{"formula": "ordered Ga₂Si₀.₅Ge₀.₅Te", "sg": "I-4, tetragonal", "xc": "HSEsol", "remark": "doubtful: it includes the strain energy of another functional's geometry", "enthalpy of mixing ΔH_mix from the I-42d end members Ga₂GeTe and Ga₂SiTe [meV per atom]": 0.400}